Computed values

Task: estimate the r2SCAN+rVV10 result for a C atom (in C2H6N; bonded to 3 H and N; one of 2 alike) of the adsorbed product of the step SiMe3(NMe2) → SiMe3* + NMe2* on W(110) slab with a p(2×1) array of O adatoms in threefold-coordinated hollows (½ monolayer) (coverage 0.88 per nm²) (remark: the product may have lower forms).
Answer: bond length C-H 1.09 Å, bond length C-N 1.48 Å and height above the adsorbate-free surface's top heavy atom 1.7 Å